DFT results

The reaction Si-C + H2O → Si-OH + H-C of one molecule with one Si-C bond in Si₃₆N₂₂C₂₈H₅₄ model of a-SiCN:H at 39 at% H (at one 1.85 Å bond picked as typical, with the attacked Si bonded to 1 H, 1 N and 2 C, and the leaving C to 1 H and 3 Si at angles of 106°, 110° and 116° to the bond, with the molecule beside it, before it reacts) was studied in r²SCAN+rVV10 (remark: the glass is a bond-switching model), where its distance between the attacked Si and the leaving C equals 1.85 Å, its r(Si_attacked–O_molecule) equals 3.81 Å, its O(molecule)–H(transferred) distance equals 0.97 Å and its d(C_leaving–H_transferred) equals 5.51 Å.
The reaction Si-C + NH3 → Si-NH2 + H-C of one molecule with one Si-C bond in H-free amorphous silicon oxycarbide with 9 at.% C (Si₄₂C₁₀O₆₄ model) (at one 1.96 Å bond picked for a low product, with the attacked Si bonded to 3 O and 1 C, and the leaving C to 4 Si at angles of 105°, 106° and 127° to the bond, with the molecule beside it, before it reacts) was studied in r²SCAN+rVV10 (remark: the glass is a bond-switching model; other bonds change too), where its distance between the attacked Si and the leaving C equals 1.92 Å, its r(Si_attacked–N_molecule) equals 3.05 Å, its N(molecule)–H(transferred) distance equals 1.02 Å and its d(C_leaving–H_transferred) equals 5.89 Å.
Within r²SCAN+rVV10, the reaction Si-CH3 + NH3 → Si-NH2 + CH4 of one molecule with one Si-CH3 bond in organosilicate glass (SiCOH) with CH3/Si = 2/3 (Si₂₇C₁₈O₄₅H₅₄ model) (at one 1.83 Å bond picked for a low product, with the attacked Si bonded to 3 O and 1 C, and the leaving C to 3 H and 1 Si at angles of 110°, 111° and 113° to the bond, with the molecule beside it, before it reacts) (remark: the glass is a bond-switching model) is found to have a distance between the attacked Si and the leaving C of 1.83 Å, a r(Si_attacked–N_molecule) of 4.44 Å, a N(molecule)–H(transferred) distance of 1.02 Å and a d(C_leaving–H_transferred) of 4.75 Å.
The reaction Si-C + NH3 → Si-NH2 + H-C of one molecule with one Si-C bond in organosilicate glass (SiCOH) with CH2 as a quarter of its bridges (modelled as Si32C16O48H32) (at one 1.86 Å bond picked for a low transition state, with the attacked Si bonded to 2 O and 2 C, and the leaving C to 2 H and 2 Si at angles of 105°, 106° and 126° to the bond, with the molecule beside it, before it reacts) was studied in r²SCAN+rVV10 (remark: the glass is a bond-switching model), where its distance between the attacked Si and the leaving C equals 1.86 Å, its r(Si_attacked–N_molecule) equals 4.93 Å, its N(molecule)–H(transferred) distance equals 1.02 Å and its d(C_leaving–H_transferred) equals 3.65 Å.